Within r²SCAN, Pd2Mg4Y5 in Pbam, No. 55 is found to have a distance between the nearest yttrium and palladium atoms of 2.85 Å, a distance between the nearest magnesium and palladium atoms of 2.93 Å and a distance between the nearest yttrium and magnesium atoms of 3.26 Å.
Within r2SCAN+rVV10, Au3As2F18 in P2_1/c, No. 14 is found to have a m_e* of 20.00 mₑ.
CuEuTeO6 in P-31c, No. 163 was studied in r²SCAN, where its principal EFG component V_zz at the Cu site equals 0.066 ×10²¹ V/m², its EFG asymmetry (Cu) equals 0.06, its Cu quadrupolar coupling constant C_Q (absolute value) equals 0.352 MHz, its Cu NQR frequency ν_NQR (highest line) equals 0.176 MHz, its principal EFG component V_zz at the Te site equals 2.16 ×10²¹ V/m² and its EFG asymmetry (Te) equals 0.17.
FeHgRb2Br6 in C2/m, No. 12 was studied in HSE, where its theoretical lowest direct bandgap equals 1.77 eV and its theoretical electronic band gap E_g with SOC included equals 1.75 eV.
Within r2SCAN+rVV10 shifted to the HSE06 gap, monoclinic lead phosphate is found to have a long-wavelength refractive index of 2.02, a high-frequency dielectric constant ε_∞ of 4.09, a real part of the complex refractive index at 589 nm of 2.07, a birefringence Δn at long wavelengths of 0.031, an optical anisotropy Δn (589 nm) of 0.036 and an Abbe no. of 33. In the lab, Pb3(PO4)2 (C2/c) shows a refractive index of 1.97.
Within r²SCAN, B2 MgAu in Pm-3m (remark: metallic, and in good metals electrons carry most of the heat) is found to have a κ_e (Wiedemann–Franz, 300 K) of 130 W/m·K, a bulk-to-shear modulus ratio of 2.77, a longitudinal sound velocity of 3.61 km/s, a transverse speed of sound of 1.78 km/s, a v_m of 2.00 km/s, a Debye temperature T_D of 229 K and a minimum lattice thermal conductivity of 0.59 W/m·K.
Within r2SCAN+rVV10 shifted to the HSE06 gap, C24H20Cl2N4 in P-1, No. 2 is found to have a threshold energy for direct absorption of 1 per micrometer of 3.38 eV, a theoretical absorption threshold measured from the band-gap energy of 0.18 eV, a threshold energy for direct absorption of 10 per micrometer of 3.42 eV, a linear absorption coefficient (direct transitions, 589 nm) of 0.00 per μm and an ideal solar cell efficiency for a 0.5 μm thick absorber with direct absorption only of 1.7 %.
Within r²SCAN, SnRh2Ac in R-3m, No. 166 is found to have a tin 5s occupation number per atom of 1.2, a tin 5s band centre (filled states only, Fermi level at zero) of -8.25 eV, a tin 5p occupation number per atom of 2.6 and a tin 5p band centre (filled states only, Fermi level at zero) of -3.28 eV.